Q: What does PET-OMat-S (machine-learned potential) give for AlInS₃ (space group R3c, #161)?
A: The K_0 is 80 GPa.

Q: What does PET-OMAD-S (machine-learned potential) give for CGa₂S (space group R3m, #160)?
A: The K_0 is 91 GPa.

Task: estimate the DFT (LDA) result for As₃Ga₄Sb (space group P-43m, #215).
Answer: K_0 69 GPa

Task: estimate the PBE+D3(BJ) result for SSb₄Se₂Te₃ (space group Cm, #8).
Answer: K_0 40 GPa